First-principles data

beta-Si3N4 (P6_3/m, hexagonal), complex of antisite Si on the N sublattice and a vacancy on the N sublattice (Si_{N}–V_{N}), 3-fold Si-coordinated N site (mean distance 1.73 Å) and 3-fold Si-coordinated N site (mean distance 1.74 Å), total magnetic moment 1 μB for q = +1 and 0 μB for q = 0, metastable configuration for q = 0 by HISS (remark: such values missed their lab check) -> PL band width W(0 K) for electron capture by the +1 state 0.61 eV, free-to-bound emission linewidth at 0 K (hole capture in charge state 0) 0.61 eV
baddeleyite-type HfO2, native Hf interstitial (Hf_{i}), spin state with total moment 0 μB for defect charge +2 and 1 μB for defect charge +1 by HISS (remark: a lower electronic state was found; such values missed their lab check) -> PL band width W(0 K) for electron capture by the +2 state 0.46 eV
4H-SiC, Rh substitutional on Si (Rh_{Si}), at the h site of Si, total magnetic moment 1 μ_B for q = 0 and 2 μ_B for q = -1 by HISS (remark: such values missed their lab check) -> PL band width W(0 K) for electron capture by the 0 state 0.39 eV, free-to-bound emission linewidth at 0 K (hole capture in charge state -1) 0.39 eV